At the MACE-MPA-0 (machine-learned potential) level, Al3InGa2N6 in No. 1 shows a mixing energy relative to AlGaN2 and AlInN2 in the Cm structure of 7.638 meV per atom.